DFT results

- CH adsorbed on Ir(111) precovered with 3.9 C per nm², 1.03 nm² cell: rev-vdW-DF2 (remark: the search may have missed a lower arrangement of the layer) minimum bond length from adsorbed-species carbon to surface iridium 2.01 Å, adsorbate C–H bond length 1.10 Å
- added nitrogen atom in amorphous MoN, in one cell, at the most stable site, with nearby atoms Mo 1.99, Mo 2.12, Mo 2.18, Mo 2.21, Mo 2.26 Å away, without zero-point energy: PBEsol on rescaled r2SCAN geometries (remark: not checked against measurements; a learned potential made the glass) solution energy per atom at the energetically most favourable site, relative to N2(g) -1.17 eV
- AlMe2Cl adsorbed on hydroxylated anatase TiO2(001), with 4.7 terminal OH per nm², coverage 0.78 per nm², intact: RPA+rSE@PBEsol//r2SCAN+rVV10 (remark: not checked against measurements; the real surface's reconstruction is left out; counts from the monomer, though the vapour can be largely dimers; at best metastable, as a reacted form is lower in r2SCAN+rVV10) adsorption energy (negative if bound) -1.63 eV
- pristine Si(100) in the p(2×2) buckled-dimer reconstruction after an uptake of 0.8 HBr nm⁻², recoil ejection of Br from the surface, kick along the outward normal to the Br atom, which has 1 Br-Si bond to the surface and is outermost, 1.18 nm² cell at 0 K: DFT (r2SCAN) (remark: Bader's method divides the host's own bonds unreliably) mean Bader charge on the bonded Si neighbors before the kick 0.49 e
- Pca2₁ ZrO2 with 6.25% Co on cation sites, compensated by vacancies on 3.12% of O sites, stress-free, one quasi-random Zr30Co2O62 cell: HSE06 on r2SCAN+rVV10 geometries (remark: not checked against measurements) calculated bandgap (counting any defect levels) 4.20 eV
- amorphous Al2O3 with 7.2 OH per nm², reaction [C4H9O3P]H* + Ru(EtCp)2 → [C4H9O3P]Ru(EtCp)* + EtCpH (Ru(EtCp)2 = bis(ethylcyclopentadienyl)ruthenium) at a full inhibitor layer of butylphosphonic acid (bound by BuPO3H2 + OH* → PC4H10O3* + H2O; 5.4 per nm²), 1.11 nm² cell: optB88-vdW//r2SCAN+rVV10 (remark: not checked against measurements; one patch of a glass that a learned potential made; the reference layer relaxed to a lower form; the slab has a lower form) reaction energy before product desorption, relative to the separated reactants 1.80 eV
- gas-phase reaction Al(iPr-amd)(CH3)2 → Al(CH3CH(CH3)NC(CH3)NCHCH3)(CH3)2 + CH3, iPr-amd: N,N'-diisopropylacetamidinate: a collision-limit estimate on ωB97M(2)//PBE0-D3(BJ) with Lindemann falloff (remark: not checked against measurements) log10 of the upper limit to the rate constant in s⁻¹ at 300 °C in 100 Pa of N2 -10.6
- Si-H oxidation of Si(OH)3-H by H2O2(aq), 3 further explicit waters, etchant at 1 mol/L, multistep oxidation: PBE0-D3(BJ)/SMD//B3LYP-D4 (remark: this method missed its lab check) largest free energy barrier at 25 °C measured from the reactants or any preceding minimum 104.2 kJ mol⁻¹, log10 of the pseudo-first-order Eyring rate constant per bond in s⁻¹ at 25 °C and 1 mol/L etchant -5.5